First-principles data

crystal	space group	system	theory	remark	result
copper oxide Cu11O12	C2/m, no. 12	-	r²SCANh	the magnetic order is undecided	largest local moment 0.67 Bohr magnetons; volume magnetization μ0M 0.00 T
Bi16CuZr15O56	P1	-	DFT (r2SCAN)	-	ΔEf -2.47 eV atom⁻¹
magnesium vanadium nitride MgVN2	P2/c, no. 13	-	DFT (r2SCAN)	-	largest local moment 0.71 Bohr magnetons; volume magnetization μ0M 0.00 T; energy gain of the FM state over the most stable alternative spin configuration -29 meV per magnetic atom
B23C18N23	Cm, no. 8	-	hybrid DFT (HSE06)	-	calculated band gap 1.41 eV
Ag3PdIn2(SO4)6	P-1, no. 2	-	r²SCANh	-	mean atomic volume 13.2 Å^3/atom
aluminum titanium oxide AlTi6O3	P63/mmc, no. 194	(10-11) face	DFT (PBEsol)	-	E_surf 2.11 J/m2
RaBaAlNbO6	F-43m	-	DFT (r2SCAN)	-	density 7.41 g/cc; signed distance to the hull of all other phases (positive above) 53 meV/atom; crystal binding energy relative to isolated atoms 6.21 eV atom⁻¹
Na2Sc3Cu4Sn4	R-3m	-	r²SCAN+rVV10	-	rigidity modulus 38 GPa; elastic modulus 92 GPa
Ag16PbMg7Ge8Se32	P-4	(110) surface	DFT (r2SCAN)	may be polar	E_surf 0.42 J/m2
niobium cobalt nickel silicide Nb3Co2NiSi3	Pnma, no. 62	-	DFT (r2SCAN)	-	ΔEf -0.71 eV atom⁻¹
vanadium oxide V2O5	I4/m, no. 87	-	r²SCAN+D4	-	mean specific surface energy of the Wulff polyhedron 0.22 J/m2; relative area of the most exposed facet family in the Wulff construction 82 %; flatness of the crystal's equilibrium form 1; Wulff shape elongation 3; sphericity Ψ of the equilibrium particle shape 0.74; E_form (5 nm NP) -2.431 eV atom⁻¹
strontium indium iodide SrIn2I8	C2/m, no. 12	-	optB86b-vdW	-	net magnetic moment μ 0.00 Bohr magnetons per atom